thermal ALD of Pt on Pt(111) from Pt(MeCp)(CH3)3, then HI, then H2, doses: 10 Pa for 2 s then 100 Pa for 10 s then 100 Pa for 10 s, with 5 s purges by a mean-field microkinetic model on RPBE//rev-vdW-DF2 (worse than guessing on published processes) (remark: this model missed its lab check; the model has no sink for the precursor's carbon, so any that stays limits growth; no growth of Pt; that may be false, as this functional puts deposition too far uphill) → net Pt growth per cycle (100 °C) 0.00 atoms/nm², net Pt growth per cycle (200 °C) 0.00 atoms/nm², net Pt growth per cycle (300 °C) 0.00 atoms/nm², net Pt growth per cycle (400 °C) -0.036 atoms/nm²
Pt(CH2CHCH2)2/SiH2I2 thermal ALD process for PtSi on Si-terminated PtSi(011) (b < a < c), doses: 10 Pa for 2 s then 100 Pa for 10 s, with 5 s purges by a mean-field microkinetic model on optB88-vdW//rev-vdW-DF2 (worse than guessing on published processes) (remark: this model missed its lab check; growth from the precursor alone may be false; the model has no sink for the precursor's carbon, so any that stays limits growth; some by-products' volatility is assumed; no growth of PtSi; that may be false, as this functional puts deposition too far uphill) → net Pt growth per cycle (100 °C) 0.00 atoms/nm², net Si growth per cycle (100 °C) 0.00 atoms/nm²